{"formula": "Ni8Ir2Zn", "sg": "C2/m", "xc": "DFT-r2SCAN", "resistivity times mean free path along worst axis [×10⁻¹⁶ Ω m²]": 15.7, "spin polarisation of current [%]": 43}
{"formula": "ScRhAu4", "sg": "C2/m", "xc": "DFT-r2SCAN", "resistivity times mean free path along worst axis [×10⁻¹⁶ Ω m²]": 16.9}
{"formula": "Cu2Au8Sn", "sg": "C2/m", "xc": "DFT-r2SCAN", "resistivity times mean free path along worst axis [×10⁻¹⁶ Ω m²]": 13.2}
{"formula": "HfCoIn", "sg": "P-62m", "xc": "DFT-r2SCAN", "resistivity times mean free path along worst axis [×10⁻¹⁶ Ω m²]": 32.1, "spin polarisation of current [%]": 20}
{"formula": "SrNi2P2", "sg": "I4/mmm", "xc": "DFT-r2SCAN", "resistivity times mean free path along worst axis [×10⁻¹⁶ Ω m²]": 26.6}
{"formula": "Ca2MnRh4Sb3", "sg": "P-4m2", "xc": "DFT-r2SCAN", "resistivity times mean free path along worst axis [×10⁻¹⁶ Ω m²]": 85.1}
{"formula": "CaPd4ZnGa2", "sg": "R-3m", "xc": "DFT-r2SCAN", "resistivity times mean free path along worst axis [×10⁻¹⁶ Ω m²]": 19.4}
{"formula": "IrAuSb4", "sg": "P2_1/c", "xc": "DFT-r2SCAN", "resistivity times mean free path along worst axis [×10⁻¹⁶ Ω m²]": 71.4}
{"formula": "MgIr2Ge2", "sg": "P4/nmm", "xc": "DFT-r2SCAN", "resistivity times mean free path along worst axis [×10⁻¹⁶ Ω m²]": 32.3}
{"formula": "Co5Si", "sg": "P4/mmm", "xc": "DFT-r2SCAN", "resistivity times mean free path along worst axis [×10⁻¹⁶ Ω m²]": 16.7, "spin polarisation of current [%]": 42}
{"formula": "Ca3Pd7Cu2", "sg": "R-3m", "xc": "DFT-r2SCAN", "resistivity times mean free path along worst axis [×10⁻¹⁶ Ω m²]": 31.7}
{"formula": "Sc5Ga2Bi", "sg": "I4/mcm", "xc": "DFT-r2SCAN", "resistivity times mean free path along worst axis [×10⁻¹⁶ Ω m²]": 28.4, "spin polarisation of current [%]": 41}
{"formula": "Ti2Ta3Rh", "sg": "C2/m", "xc": "DFT-r2SCAN", "resistivity times mean free path along worst axis [×10⁻¹⁶ Ω m²]": 22.2}
{"formula": "Fe2Rh5Ge", "sg": "Pbam", "xc": "DFT-r2SCAN", "resistivity times mean free path along worst axis [×10⁻¹⁶ Ω m²]": 24.6, "spin polarisation of current [%]": 43}
{"formula": "Sc2Mg2Ti", "sg": "I4/mmm", "xc": "DFT-r2SCAN", "resistivity times mean free path along worst axis [×10⁻¹⁶ Ω m²]": 41.6}
{"formula": "IrPtBi4", "sg": "P2/m", "xc": "r²SCAN+rVV10", "resistivity times mean free path along worst axis [×10⁻¹⁶ Ω m²]": 12.6}